Simulation summary

Q: What does OFR2 give for anti-CdI2-type dititanium monoxide [P$\bar{3}$m1]?
A: The mean density of states in a window of roughly ±0.4 eV centred on E$_{F}$ is 0.386 states/eV per atom.

Task: estimate the PBEsol result for neutral antisite palladium on the arsenic sublattice in orthorhombic Pd$_{7}$BiAs$_{2}$ [Fmmm] (30-site supercell).
Answer: mean density of states in a window of roughly ±0.4 eV centred on E$_{F}$ 0.508 states/eV per atom

Q: What does r²SCAN give for a neutral zinc interstitial in tetragonal ordered Mg$_{0.5}$Zn$_{1.5}$LaAl$_{2}$ [P$\bar{4}$m2] (30-site supercell)?
A: The mean density of states in a window of roughly ±0.4 eV centred on E$_{F}$ is 0.283 states/eV per atom.

Q: What does r²SCAN give for Lu substituting for Ta in TaSi2 [P3212] (1 in 9)?
A: The mean density of states in a window of roughly ±0.4 eV centred on E$_{F}$ is 0.252 states/eV per atom.